* ordered Ga0.2Al0.8P in Cmc21, no. 36, temperature: 300, grain: 20: Boltzmann equation in r2SCAN+rVV10 r2SCAN BTE lattice thermal conductivity at 300 K, averaged over x, y and z 42.09 W/m-K, minimum principal component of κ_ph(300 K) from the BTE at the r²SCAN level 27.22 W/m-K, ratio of maximum to minimum directional lattice thermal conductivity at 300 K from the Boltzmann transport equation with the r2SCAN functional 2.00, ⟨Γ/ω⟩ (phonon BTE, r2SCAN, 300 K) 0.40 %, fractional contribution of intermode tunnelling to κ_ph at T = 300 K from the phonon Boltzmann equation in r2SCAN 0.58 %, average κ_lat (r2SCAN+vdW, 300 K, grain size 20 nm) 6.8 W/m-K
* K2AuAl3Te6 in C2/c, no. 15, temperature: 300: Boltzmann equation in r2SCAN r2SCAN BTE lattice thermal conductivity at 300 K, averaged over x, y and z 0.38 W/m-K, minimum principal component of κ_ph(300 K) from the BTE at the r²SCAN level 0.25 W/m-K, ratio of maximum to minimum directional lattice thermal conductivity at 300 K from the Boltzmann transport equation with the r2SCAN functional 1.96, ⟨Γ/ω⟩ (phonon BTE, r2SCAN, 300 K) 5.24 %, fractional contribution of intermode tunnelling to κ_ph at T = 300 K from the phonon Boltzmann equation in r2SCAN 42.59 %
* BiTa3S6 in P-62m, no. 189, temperature: 300: Boltzmann equation in r2SCAN (remark: without scattering by electrons; metallic, and in good metals electrons carry most of the heat; the lattice part leaves out scattering by electrons, so may be too high) r2SCAN BTE lattice thermal conductivity at 300 K, averaged over x, y and z 5.92 W/m-K, minimum principal component of κ_ph(300 K) from the BTE at the r²SCAN level 2.01 W/m-K, ratio of maximum to minimum directional lattice thermal conductivity at 300 K from the Boltzmann transport equation with the r2SCAN functional 3.93
* Ag2CdSiTe4 in I-42m, no. 121, temperature: 300: Boltzmann equation in r2SCAN+rVV10 r2SCAN BTE lattice thermal conductivity at 300 K, averaged over x, y and z 0.73 W/m-K, minimum principal component of κ_ph(300 K) from the BTE at the r²SCAN level 0.61 W/m-K, ratio of maximum to minimum directional lattice thermal conductivity at 300 K from the Boltzmann transport equation with the r2SCAN functional 1.30, ⟨Γ/ω⟩ (phonon BTE, r2SCAN, 300 K) 5.42 %, fractional contribution of intermode tunnelling to κ_ph at T = 300 K from the phonon Boltzmann equation in r2SCAN 14.00 %
* AlN in P42/mnm, no. 136, temperature: 300: Boltzmann equation in r2SCAN r2SCAN BTE lattice thermal conductivity at 300 K, averaged over x, y and z 250.99 W/m-K, smallest principal value of the lattice thermal conductivity tensor at 300 K calculated with the r²SCAN functional 216 W/m-K, ratio of maximum to minimum directional lattice thermal conductivity at 300 K from the Boltzmann transport equation with the r2SCAN functional 1.48, ⟨Γ/ω⟩ (phonon BTE, r2SCAN, 300 K) 0.20 %, fractional contribution of intermode tunnelling to κ_ph at T = 300 K from the phonon Boltzmann equation in r2SCAN 0.00 % [experimental value: AlN (hexagonal, P63mc): thermal conductivity = 285 W/(m K)]
* ZnBe4Se5 in R3m, no. 160, temperature: 300, grain: 20: Boltzmann equation in r2SCAN r2SCAN BTE lattice thermal conductivity at 300 K, averaged over x, y and z 29.18 W/m-K, minimum principal component of κ_ph(300 K) from the BTE at the r²SCAN level 16.17 W/m-K, ratio of maximum to minimum directional lattice thermal conductivity at 300 K from the Boltzmann transport equation with the r2SCAN functional 2.21, ⟨Γ/ω⟩ (phonon BTE, r2SCAN, 300 K) 0.43 %, fractional contribution of intermode tunnelling to κ_ph at T = 300 K from the phonon Boltzmann equation in r2SCAN 0.39 %, mean phonon thermal conductivity κ_ph at 300 K and 20 nm grain size calculated with the r2SCAN functional 6.2 W/m-K
* HfNb3O6 in R-3, temperature: 300: Boltzmann equation in r2SCAN r2SCAN BTE lattice thermal conductivity at 300 K, averaged over x, y and z 13.98 W/m-K, minimum principal component of κ_ph(300 K) from the BTE at the r²SCAN level 13.39 W/m-K, ratio of maximum to minimum directional lattice thermal conductivity at 300 K from the Boltzmann transport equation with the r2SCAN functional 1.13, ⟨Γ/ω⟩ (phonon BTE, r2SCAN, 300 K) 0.89 %, fractional contribution of intermode tunnelling to κ_ph at T = 300 K from the phonon Boltzmann equation in r2SCAN 1.63 %
* Be2SiO4 in I-4, no. 82, temperature: 300: Boltzmann equation in r2SCAN r2SCAN BTE lattice thermal conductivity at 300 K, averaged over x, y and z 83.27 W/m-K, minimum principal component of κ_ph(300 K) from the BTE at the r²SCAN level 78.06 W/m-K, ratio of maximum to minimum directional lattice thermal conductivity at 300 K from the Boltzmann transport equation with the r2SCAN functional 1.10, ⟨Γ/ω⟩ (phonon BTE, r2SCAN, 300 K) 0.33 %, fractional contribution of intermode tunnelling to κ_ph at T = 300 K from the phonon Boltzmann equation in r2SCAN 0.13 %
* AuSbTe in C2/c, no. 15, temperature: 300: Boltzmann equation in r2SCAN+rVV10 r2SCAN BTE lattice thermal conductivity at 300 K, averaged over x, y and z 2.32 W/m-K, minimum principal component of κ_ph(300 K) from the BTE at the r²SCAN level 1.25 W/m-K, ratio of maximum to minimum directional lattice thermal conductivity at 300 K from the Boltzmann transport equation with the r2SCAN functional 2.63, ⟨Γ/ω⟩ (phonon BTE, r2SCAN, 300 K) 1.12 %, fractional contribution of intermode tunnelling to κ_ph at T = 300 K from the phonon Boltzmann equation in r2SCAN 3.01 %
* LaSnSbO6 in P312, no. 149, temperature: 300, grain: 20: Boltzmann equation in r2SCAN r2SCAN BTE lattice thermal conductivity at 300 K, averaged over x, y and z 8.42 W/m-K, minimum principal component of κ_ph(300 K) from the BTE at the r²SCAN level 6.58 W/m-K, ratio of maximum to minimum directional lattice thermal conductivity at 300 K from the Boltzmann transport equation with the r2SCAN functional 1.42, ⟨Γ/ω⟩ (phonon BTE, r2SCAN, 300 K) 1.04 %, fractional contribution of intermode tunnelling to κ_ph at T = 300 K from the phonon Boltzmann equation in r2SCAN 2.26 %, mean phonon thermal conductivity κ_ph at 300 K and 20 nm grain size calculated with the r2SCAN functional 3.5 W/m-K
* Tl3InSe4 in I-42m, no. 121, temperature: 300: Boltzmann equation in r2SCAN+rVV10 r2SCAN BTE lattice thermal conductivity at 300 K, averaged over x, y and z 0.54 W/m-K, minimum principal component of κ_ph(300 K) from the BTE at the r²SCAN level 0.33 W/m-K, ratio of maximum to minimum directional lattice thermal conductivity at 300 K from the Boltzmann transport equation with the r2SCAN functional 2.87, ⟨Γ/ω⟩ (phonon BTE, r2SCAN, 300 K) 5.90 %, fractional contribution of intermode tunnelling to κ_ph at T = 300 K from the phonon Boltzmann equation in r2SCAN 17.55 %
* Sn2Ge in P42/ncm, no. 138, temperature: 300: Boltzmann equation in r2SCAN r2SCAN BTE lattice thermal conductivity at 300 K, averaged over x, y and z 14.80 W/m-K, minimum principal component of κ_ph(300 K) from the BTE at the r²SCAN level 13.09 W/m-K, ratio of maximum to minimum directional lattice thermal conductivity at 300 K from the Boltzmann transport equation with the r2SCAN functional 1.20, ⟨Γ/ω⟩ (phonon BTE, r2SCAN, 300 K) 0.71 %, fractional contribution of intermode tunnelling to κ_ph at T = 300 K from the phonon Boltzmann equation in r2SCAN 0.64 %
* MgCdZnAs2 in I41/acd, no. 142, temperature: 300: Boltzmann equation in r2SCAN r2SCAN BTE lattice thermal conductivity at 300 K, averaged over x, y and z 0.59 W/m-K, minimum principal component of κ_ph(300 K) from the BTE at the r²SCAN level 0.49 W/m-K, ratio of maximum to minimum directional lattice thermal conductivity at 300 K from the Boltzmann transport equation with the r2SCAN functional 1.30, mean phonon Γ/ω (r2SCAN, 300 K) 5.3 %, off-diagonal share of κ_lat at 300 K with the r2SCAN meta-GGA 53 %
* Tl2CuZnScTe4 in R3m, no. 160, temperature: 300: Boltzmann equation in r2SCAN r2SCAN BTE lattice thermal conductivity at 300 K, averaged over x, y and z 0.77 W/m-K, minimum principal component of κ_ph(300 K) from the BTE at the r²SCAN level 0.35 W/m-K, ratio of maximum to minimum directional lattice thermal conductivity at 300 K from the Boltzmann transport equation with the r2SCAN functional 2.82, ⟨Γ/ω⟩ (phonon BTE, r2SCAN, 300 K) 4.70 %, fractional contribution of intermode tunnelling to κ_ph at T = 300 K from the phonon Boltzmann equation in r2SCAN 14.63 %
* ThCoSb in F-43m, no. 216, temperature: 300: Boltzmann equation in r2SCAN r2SCAN BTE lattice thermal conductivity at 300 K, averaged over x, y and z 4.26 W/m-K, minimum principal component of κ_ph(300 K) from the BTE at the r²SCAN level 4.26 W/m-K, ratio of maximum to minimum directional lattice thermal conductivity at 300 K from the Boltzmann transport equation with the r2SCAN functional 1.00, ⟨Γ/ω⟩ (phonon BTE, r2SCAN, 300 K) 2.70 %, fractional contribution of intermode tunnelling to κ_ph at T = 300 K from the phonon Boltzmann equation in r2SCAN 4.00 %
* B3 MgTe, temperature: 300: Boltzmann equation in r2SCAN r2SCAN BTE lattice thermal conductivity at 300 K, averaged over x, y and z 18.10 W/m-K, minimum principal component of κ_ph(300 K) from the BTE at the r²SCAN level 18.10 W/m-K, ratio of maximum to minimum directional lattice thermal conductivity at 300 K from the Boltzmann transport equation with the r2SCAN functional 1.00, ⟨Γ/ω⟩ (phonon BTE, r2SCAN, 300 K) 0.78 %, fractional contribution of intermode tunnelling to κ_ph at T = 300 K from the phonon Boltzmann equation in r2SCAN 0.64 %
* Mg2SnSe4 in Cmmm, temperature: 300: Boltzmann equation in r2SCAN+rVV10 r2SCAN BTE lattice thermal conductivity at 300 K, averaged over x, y and z 3.36 W/m-K, lowest directional κ_L at 300 K (r2SCAN+vdW) 2.32 W/m-K, lattice thermal conductivity anisotropy κ_max/κ_min at 300 K (dispersion-corrected r2SCAN) 2.3, average frequency-normalised phonon broadening at 300 K from r2SCAN including dispersion interactions 2.5 %, fractional contribution of intermode tunnelling to κ_ph at T = 300 K from the phonon Boltzmann equation in r2SCAN 5.16 %
* Ca2ZnSiTe in P63/mmc, no. 194, temperature: 300: Boltzmann equation in r2SCAN (remark: without scattering by electrons) r2SCAN BTE lattice thermal conductivity at 300 K, averaged over x, y and z 4.24 W/m-K, smallest principal value of the lattice thermal conductivity tensor at 300 K calculated with the r²SCAN functional 3.19 W/m-K, κ_L,max/κ_L,min (r2SCAN, 300 K) 1.5
* AuAlSi2As4 in I-4, temperature: 300: Boltzmann equation in r2SCAN r2SCAN BTE lattice thermal conductivity at 300 K, averaged over x, y and z 5.47 W/m-K, minimum principal component of κ_ph(300 K) from the BTE at the r²SCAN level 4.61 W/m-K, ratio of maximum to minimum directional lattice thermal conductivity at 300 K from the Boltzmann transport equation with the r2SCAN functional 1.28, ⟨Γ/ω⟩ (phonon BTE, r2SCAN, 300 K) 1.10 %, fractional contribution of intermode tunnelling to κ_ph at T = 300 K from the phonon Boltzmann equation in r2SCAN 1.47 %
* VIrGe in F-43m, no. 216, temperature: 300: Boltzmann equation in r2SCAN r2SCAN BTE lattice thermal conductivity at 300 K, averaged over x, y and z 34.20 W/m-K, minimum principal component of κ_ph(300 K) from the BTE at the r²SCAN level 34.20 W/m-K, ratio of maximum to minimum directional lattice thermal conductivity at 300 K from the Boltzmann transport equation with the r2SCAN functional 1.00, mean phonon Γ/ω (r2SCAN, 300 K) 0.3 %, fractional contribution of intermode tunnelling to κ_ph at T = 300 K from the phonon Boltzmann equation in r2SCAN 0.73 %
* Cu3VTeS3 in R3m, no. 160, temperature: 300, grain: 50: Boltzmann equation in r2SCAN+rVV10 r2SCAN BTE lattice thermal conductivity at 300 K, averaged over x, y and z 9.25 W/m-K, minimum principal component of κ_ph(300 K) from the BTE at the r²SCAN level 9.15 W/m-K, ratio of maximum to minimum directional lattice thermal conductivity at 300 K from the Boltzmann transport equation with the r2SCAN functional 1.03, ⟨Γ/ω⟩ (phonon BTE, r2SCAN, 300 K) 1.30 %, fractional contribution of intermode tunnelling to κ_ph at T = 300 K from the phonon Boltzmann equation in r2SCAN 0.57 %, average κ_lat (r2SCAN+vdW, 300 K, grain size 50 nm) 2.9 W/m-K
* Ac2O3 in P-3m1, no. 164, temperature: 300: Boltzmann equation in r2SCAN r2SCAN BTE lattice thermal conductivity at 300 K, averaged over x, y and z 3.65 W/m-K, smallest principal value of the lattice thermal conductivity tensor at 300 K calculated with the r²SCAN functional 3.40 W/m-K, ratio of maximum to minimum directional lattice thermal conductivity at 300 K from the Boltzmann transport equation with the r2SCAN functional 1.13, ⟨Γ/ω⟩ (phonon BTE, r2SCAN, 300 K) 3.50 %, fractional contribution of intermode tunnelling to κ_ph at T = 300 K from the phonon Boltzmann equation in r2SCAN 5.00 %
* ScRh3O6 in R3, no. 146, temperature: 300, grain: 2: Boltzmann equation in r2SCAN r2SCAN BTE lattice thermal conductivity at 300 K, averaged over x, y and z 28.58 W/m-K, minimum principal component of κ_ph(300 K) from the BTE at the r²SCAN level 27.87 W/m-K, ratio of maximum to minimum directional lattice thermal conductivity at 300 K from the Boltzmann transport equation with the r2SCAN functional 1.08, ⟨Γ/ω⟩ (phonon BTE, r2SCAN, 300 K) 0.70 %, fractional contribution of intermode tunnelling to κ_ph at T = 300 K from the phonon Boltzmann equation in r2SCAN 0.55 %, average lattice thermal conductivity at 300 K for a grain size of 2 nm (BTE, r2SCAN) 1.60 W/m-K
* MgSb2 in I4122, no. 98, temperature: 300: Boltzmann equation in r2SCAN+rVV10 r2SCAN BTE lattice thermal conductivity at 300 K, averaged over x, y and z 3.48 W/m-K, minimum principal component of κ_ph(300 K) from the BTE at the r²SCAN level 3.09 W/m-K, ratio of maximum to minimum directional lattice thermal conductivity at 300 K from the Boltzmann transport equation with the r2SCAN functional 1.37, ⟨Γ/ω⟩ (phonon BTE, r2SCAN, 300 K) 1.11 %, fractional contribution of intermode tunnelling to κ_ph at T = 300 K from the phonon Boltzmann equation in r2SCAN 1.45 %
* BePO2N in Cm, no. 8, temperature: 300: Boltzmann equation in r2SCAN r2SCAN BTE lattice thermal conductivity at 300 K, averaged over x, y and z 88.87 W/m-K, smallest principal value of the lattice thermal conductivity tensor at 300 K calculated with the r²SCAN functional 45.9 W/m-K, ratio of maximum to minimum directional lattice thermal conductivity at 300 K from the Boltzmann transport equation with the r2SCAN functional 3.19, ⟨Γ/ω⟩ (phonon BTE, r2SCAN, 300 K) 0.40 %, fractional contribution of intermode tunnelling to κ_ph at T = 300 K from the phonon Boltzmann equation in r2SCAN 0.00 %
* AlCrP2O2N4 in Cm, no. 8, temperature: 300, grain: 20: Boltzmann equation in r2SCAN (remark: without scattering by spins) r2SCAN BTE lattice thermal conductivity at 300 K, averaged over x, y and z 64.48 W/m-K, minimum principal component of κ_ph(300 K) from the BTE at the r²SCAN level 39.47 W/m-K, ratio of maximum to minimum directional lattice thermal conductivity at 300 K from the Boltzmann transport equation with the r2SCAN functional 2.30, mean phonon thermal conductivity κ_ph at 300 K and 20 nm grain size calculated with the r2SCAN functional 13.5 W/m-K
* ErOI in P4/nmm, no. 129, temperature: 300: Boltzmann equation in r2SCAN+rVV10 r2SCAN BTE lattice thermal conductivity at 300 K, averaged over x, y and z 6.27 W/m-K, minimum principal component of κ_ph(300 K) from the BTE at the r²SCAN level 0.67 W/m-K, lattice thermal conductivity anisotropy κ_max/κ_min at 300 K (dispersion-corrected r2SCAN) 13.4, average frequency-normalised phonon broadening at 300 K from r2SCAN including dispersion interactions 1.6 %, fractional contribution of intermode tunnelling to κ_ph at T = 300 K from the phonon Boltzmann equation in r2SCAN 2.00 %
* Zn2SiO4 phase II, temperature: 300: Boltzmann equation in r2SCAN r2SCAN BTE lattice thermal conductivity at 300 K, averaged over x, y and z 10.56 W/m-K, minimum principal component of κ_ph(300 K) from the BTE at the r²SCAN level 10.28 W/m-K, ratio of maximum to minimum directional lattice thermal conductivity at 300 K from the Boltzmann transport equation with the r2SCAN functional 1.08, ⟨Γ/ω⟩ (phonon BTE, r2SCAN, 300 K) 1.31 %, fractional contribution of intermode tunnelling to κ_ph at T = 300 K from the phonon Boltzmann equation in r2SCAN 2.48 %
* ZrCuSiAs-type LaMnAsO in P4/nmm, no. 129, temperature: 300: Boltzmann equation in r2SCAN (remark: without scattering by spins) r2SCAN BTE lattice thermal conductivity at 300 K, averaged over x, y and z 10.67 W/m-K, smallest principal value of the lattice thermal conductivity tensor at 300 K calculated with the r²SCAN functional 4.92 W/m-K, κ_L,max/κ_L,min (r2SCAN, 300 K) 2.8
* Cs2SnTe3 in P21/c, no. 14, temperature: 300: Boltzmann equation in r2SCAN+rVV10 r2SCAN BTE lattice thermal conductivity at 300 K, averaged over x, y and z 0.19 W/m-K, minimum principal component of κ_ph(300 K) from the BTE at the r²SCAN level 0.17 W/m-K, ratio of maximum to minimum directional lattice thermal conductivity at 300 K from the Boltzmann transport equation with the r2SCAN functional 1.28, average frequency-normalised phonon broadening at 300 K from r2SCAN including dispersion interactions 7.0 %, relative coherence contribution to the lattice thermal conductivity at 300 K (dispersion-corrected r2SCAN) 61 %
* ordered Mg0.375Zn0.625O in Pmn21, no. 31, temperature: 300: Boltzmann equation in r2SCAN r2SCAN BTE lattice thermal conductivity at 300 K, averaged over x, y and z 23.61 W/m-K, smallest principal value of the lattice thermal conductivity tensor at 300 K calculated with the r²SCAN functional 12.72 W/m-K, κ_L,max/κ_L,min (r2SCAN, 300 K) 2.3, mean phonon Γ/ω (r2SCAN, 300 K) 0.7 %, fractional contribution of intermode tunnelling to κ_ph at T = 300 K from the phonon Boltzmann equation in r2SCAN 2.75 %
* Sb2Te3 in P-3m1, no. 164, temperature: 300: Boltzmann equation in r2SCAN+rVV10 r2SCAN BTE lattice thermal conductivity at 300 K, averaged over x, y and z 1.70 W/m-K, minimum principal component of κ_ph(300 K) from the BTE at the r²SCAN level 0.55 W/m-K, ratio of maximum to minimum directional lattice thermal conductivity at 300 K from the Boltzmann transport equation with the r2SCAN functional 4.12, ⟨Γ/ω⟩ (phonon BTE, r2SCAN, 300 K) 3.25 %, fractional contribution of intermode tunnelling to κ_ph at T = 300 K from the phonon Boltzmann equation in r2SCAN 7.90 % [experimental value: Sb2Te3 (R-3m): thermal conductivity = 0.04 W/(cm K), or 4 W/(m K) (300 K)]